Simulation summary

Calculations on a single Ag adatom on the bare Ti termination of TiN(111) with transition-state theory on rev-vdW-DF2 (remark: the same calculation in r2SCAN+rVV10 missed its lab check on barriers; the program warned about an electronic state) yield a jump rate per path along the easiest diffusion direction at 25 °C of 4.4e+10 s⁻¹. With transition-state theory on RPBE with r2SCAN+rVV10's prefactor, we obtain for an Mo monomer on Mo(110) (remark: the same calculation in r2SCAN+rVV10 missed its lab check on barriers) a jump rate per path along the easiest diffusion direction at 25 °C of 680 s⁻¹, a jump rate per path along the easiest diffusion direction at 100 °C of 54000 s⁻¹, a jump rate per path along the easiest diffusion direction at 250 °C of 7.9e+06 s⁻¹ and a jump rate per path along the easiest diffusion direction at 400 °C of 1.3e+08 s⁻¹.